β-Si3N4(0001) with surface densities of 6.0 nm⁻² for NH2 and 6.0 nm⁻² for NH, band of the Mo-N stretch of NH2 bonded to Mo (one mode per cell) at the reacting site after the step N-MoF5* + NH3 → N-MoF4(NH2)* + HF (earlier: MoF6 binds at N-H and loses F as HF; one surface proton had also moved), 1.5 nm² cell | r2SCAN+rVV10 (remark: the product may have lower forms) | mean length of the stretching bonds: 1.933 Å | Cartesian force constant between the bond's two atoms (along the bond): 20.1 eV/Å²